O-deficient site (V_O) with added N close to the a-SiO2/a-InGaZnO4 interface, 6.4 Å into the amorphous InGaZnO4 from interface 1 | r²SCAN (remark: one site in one model; a nearby site is lower; a lower state of another sort isn't counted; a lower structure may be missing; the defect moves or rebonds away from this site; includes a wider rearrangement of the stack; an unsure charge correction; not checked against measurements) | passivation reaction energy (negative if exothermic) exchanging atoms with N2 molecules (Fermi level at mid-gap of amorphous InGaZnO4): 0.11 eV | passivation reaction energy (negative if exothermic) from NH3, releasing 3/2 H2 (Fermi level at mid-gap of amorphous InGaZnO4): 1.10 eV